{"formula": "HfO2", "sg": "Pca21", "case": "F on O's site next to La on Hf's site, charge -1, spin 1/2, on the O site with 3 Hf at a mean 2.10 Å, about C1 symmetry, nucleus: O with 3 Hf at 2.08 to 2.17 Å and 1 La at 2.77 Å, 2.17 Å from the atom with the most spin", "xc": "r2SCAN on HSE06 geometries", "remark": "this charge is never the stable one; the electron may be partly the host's own", "quadrupole coupling eQVzz/h of ¹⁷O [MHz]": 1.44, "net spin on the atom (in its Voronoi cell) [electrons]": 0.069}